Simulation summary

Task: estimate the MEAM (force field) result for MnCoNi$_{6}$ in C2/m, No. 12.
Answer: shear modulus (Hill average) 81.41 GPa, Young's modulus (Hill average) 213.5 GPa, Poisson's ratio (Hill average) 0.311, longitudinal speed of sound in a polycrystal 5.849 km/s, transverse speed of sound in a polycrystal 3.063 km/s and elastic Debye temperature 456.6 K

Task: estimate the PET-OMAD-S+D3(BJ) (machine-learned potential) result for Sc$_{3}$In$_{2}$Al$_{3}$N$_{8}$ in Cm, No. 8 (Cm atomic arrangement with 67% mixed pairs).
Answer: shear modulus (Hill average) 103.8 GPa, Young's modulus (Hill average) 261.1 GPa, energy relative to the C2/m order with 33% unlike pairs 49.53 meV/atom, Poisson's ratio (Hill average) 0.258, longitudinal speed of sound in a polycrystal 7.577 km/s and transverse speed of sound in a polycrystal 4.327 km/s

Task: estimate the DFT (PBE) result for HgZnSeTe in R3m, No. 160 (remark: doubtful).
Answer: shear modulus (Hill average) 13.70 GPa, Young's modulus (Hill average) 36.98 GPa, elastic constant C11 57.93 GPa, elastic constant C12 32.17 GPa, elastic constant C13 28.68 GPa and elastic constant C33 76.09 GPa

Task: estimate the PET-OMat-S (machine-learned potential) result for Ir$_{3}$ZnN in Pm$\bar{3}$m, No. 221.
Answer: shear modulus (Hill average) 62.86 GPa, Young's modulus (Hill average) 173.3 GPa, elastic constant C11 351.3 GPa, elastic constant C12 181.4 GPa, elastic constant C44 51.31 GPa and Poisson's ratio (Hill average) 0.379

Q: What does SevenNet-l3i5 (machine-learned potential) give for RuCoNi2 in C2/m?
A: The shear modulus (Hill average) is 93.47 GPa, the Young's modulus (Hill average) is 249.5 GPa, the Poisson's ratio (Hill average) is 0.335, the longitudinal speed of sound in a polycrystal is 6.159 km/s, the transverse speed of sound in a polycrystal is 3.070 km/s and the elastic Debye temperature is 452.9 K.

Q: What does PET-MAD-S 1.6 (machine-learned potential) give for Ag$_{2}$InSn in Cmmm, No. 65?
A: The shear modulus (Hill average) is 13.60 GPa, the Young's modulus (Hill average) is 37.94 GPa, the Poisson's ratio (Hill average) is 0.395, the longitudinal speed of sound in a polycrystal is 2.968 km/s, the transverse speed of sound in a polycrystal is 1.236 km/s and the elastic Debye temperature is 151.0 K.

Q: What does rigid-ion Morse (force field) give for BaSrZr$_{2}$O$_{6}$ in Amm2, No. 38 (remark: doubtful)?
A: The shear modulus (Hill average) is 101.7 GPa, the Young's modulus (Hill average) is 256.9 GPa, the Poisson's ratio (Hill average) is 0.263, the longitudinal speed of sound in a polycrystal is 7.428 km/s, the transverse speed of sound in a polycrystal is 4.211 km/s and the elastic Debye temperature is 570.7 K.

Task: estimate the PBE+D4 result for CdZnSe2 in R3m.
Answer: shear modulus (Hill average) 19.13 GPa, Young's modulus (Hill average) 51.40 GPa and energy relative to the P-4m2 structure 10.88 meV/atom

Task: estimate the PET-MAD-S 1.6 (machine-learned potential) result for Mg10Al3Tl in Cm.
Answer: shear modulus (Hill average) 23.88 GPa, Young's modulus (Hill average) 61.05 GPa, Poisson's ratio (Hill average) 0.278, longitudinal speed of sound in a polycrystal 5.171 km/s, transverse speed of sound in a polycrystal 2.866 km/s and elastic Debye temperature 341.5 K

Task: estimate the PET-OMat-S (machine-learned potential) result for TaNbC2 in R-3m.
Answer: shear modulus (Hill average) 171.5 GPa, Young's modulus (Hill average) 432.1 GPa, elastic constant C11 517.3 GPa, elastic constant C12 173.7 GPa, elastic constant C13 208.9 GPa and elastic constant C33 479.0 GPa

Task: estimate the DFT (PBEsol) result for Li3As in P63/mmc.
Answer: shear modulus (Hill average) 32.21 GPa, Young's modulus (Hill average) 74.68 GPa, elastic constant C11 95.30 GPa, elastic constant C12 20.80 GPa and elastic constant C13 2.03 GPa

Task: estimate the PET-MAD-S 1.6 (machine-learned potential) result for SrHgBr$_{3}$ in R3c, No. 161.
Answer: shear modulus (Hill average) 6.40 GPa, Young's modulus (Hill average) 17.72 GPa, elastic constant C11 31.24 GPa, elastic constant C12 21.80 GPa, elastic constant C13 22.60 GPa and elastic constant C33 33.44 GPa

Task: estimate the PET-OMAD-S (machine-learned potential) result for TaTi$_{3}$Si$_{2}$Ge$_{2}$ in Pmmm, No. 47.
Answer: shear modulus (Hill average) 45.25 GPa, Young's modulus (Hill average) 122.4 GPa, Poisson's ratio (Hill average) 0.353, longitudinal speed of sound in a polycrystal 5.265 km/s, transverse speed of sound in a polycrystal 2.511 km/s and elastic Debye temperature 339.3 K

Task: estimate the PET-OMat-S (machine-learned potential) result for KIrMnAs$_{2}$ in I$\bar{4}$m2, No. 119.
Answer: shear modulus (Hill average) 19.95 GPa, Young's modulus (Hill average) 51.05 GPa, elastic constant C11 72.04 GPa, elastic constant C12 20.98 GPa, elastic constant C13 30.43 GPa and elastic constant C33 44.65 GPa

In the lab, SiC (hexagonal, P63mc) shows a Young's modulus of 480 GPa (293 K). In the lab, SiC (phase not stated) shows a Poisson's ratio of 0.19 (bulk value), a longitudinal speed of sound of 11.94 km/s (typical polycrystalline ceramic, density 3.16 g/cm3) and a transverse speed of sound of 7.52 km/s (ceramic, 293 K, sintered). In the lab, SiC (α, P63mc) shows a shear modulus of 171 GPa and a Vickers hardness of 2500 kgf/mm², or 24.52 GPa (pressureless-sintered dense commercial ceramic).
Task: estimate the PET-OMat-S (machine-learned potential) result for SiC (silicon carbide) in I2$_{1}$2$_{1}$2$_{1}$, No. 24.
Answer: shear modulus (Hill average) 110.4 GPa, Young's modulus (Hill average) 274.7 GPa, Poisson's ratio (Hill average) 0.244, Vickers hardness (empirical estimate) 16.67 GPa, longitudinal speed of sound in a polycrystal 10.46 km/s and transverse speed of sound in a polycrystal 6.090 km/s

Q: What does SevenNet-0 (machine-learned potential) give for InGa$_{2}$AlS$_{6}$ in R3, No. 146?
A: The shear modulus (Hill average) is 18.88 GPa, the Young's modulus (Hill average) is 52.18 GPa, the elastic constant C11 is 118.0 GPa, the elastic constant C12 is 77.44 GPa, the elastic constant C13 is 41.64 GPa and the elastic constant C33 is 112.5 GPa.

Task: estimate the PET-OMat-S (machine-learned potential) result for Sr$_{6}$N$_{2}$PSb in P4/mmm, No. 123.
Answer: shear modulus (Hill average) 38.29 GPa, Young's modulus (Hill average) 90.33 GPa, elastic constant C11 105.8 GPa, elastic constant C12 18.63 GPa, elastic constant C13 16.96 GPa and elastic constant C33 106.1 GPa

Q: What does DFT (PBE) give for SnGe$_{2}$SiO$_{8}$ in P2, No. 3?
A: The shear modulus (Hill average) is 111.3 GPa, the Young's modulus (Hill average) is 284.8 GPa, the Poisson's ratio (Hill average) is 0.279, the longitudinal speed of sound in a polycrystal is 7.820 km/s and the transverse speed of sound in a polycrystal is 4.331 km/s.

Q: What does MACE-MPA-0 (machine-learned potential) give for GeZrO$_{3}$ in Pnma, No. 62?
A: The shear modulus (Hill average) is 47.50 GPa, the Young's modulus (Hill average) is 127.2 GPa, the Poisson's ratio (Hill average) is 0.339, the longitudinal speed of sound in a polycrystal is 5.989 km/s, the transverse speed of sound in a polycrystal is 2.956 km/s and the elastic Debye temperature is 420.8 K.

Task: estimate the PET-OMat-S (machine-learned potential) result for TiMoCo$_{4}$ in F$\bar{4}$3m, No. 216.
Answer: shear modulus (Hill average) 107.1 GPa, Young's modulus (Hill average) 271.9 GPa, elastic constant C11 313.9 GPa, elastic constant C12 137.2 GPa, elastic constant C44 121.9 GPa and Poisson's ratio (Hill average) 0.269

Task: estimate the PET-MAD-S 1.6+D3(BJ) (machine-learned potential) result for HfPtSe$_{4}$ in P2/m, No. 10.
Answer: shear modulus (Hill average) 20.37 GPa and Young's modulus (Hill average) 51.44 GPa

Q: What does r2SCAN meta-GGA give for AuCu3-type ScIn$_{3}$ in Pm$\bar{3}$m, No. 221?
A: The shear modulus (Hill average) is 25.34 GPa, the Young's modulus (Hill average) is 67.22 GPa, the elastic constant C11 is 103.5 GPa, the elastic constant C12 is 44.86 GPa, the elastic constant C44 is 22.98 GPa and the Poisson's ratio (Hill average) is 0.326.

Task: estimate the SevenNet-l3i5 (machine-learned potential) result for BaSr2O3 in P-3m1.
Answer: shear modulus (Hill average) 46.41 GPa, Young's modulus (Hill average) 116.2 GPa, elastic constant C11 136.8 GPa, elastic constant C12 46.74 GPa, elastic constant C13 47.96 GPa and elastic constant C33 143.5 GPa

Q: What does PET-OMat-S (machine-learned potential) give for Li$_{3}$In in Fm$\bar{3}$m, No. 225 (using the Li$_{3}$Hg cell parameters)?
A: The shear modulus (Hill average) is 15.65 GPa, the Young's modulus (Hill average) is 39.88 GPa, the elastic constant C11 is 39.23 GPa, the elastic constant C12 is 24.49 GPa, the elastic constant C44 is 25.78 GPa and the Poisson's ratio (Hill average) is 0.274.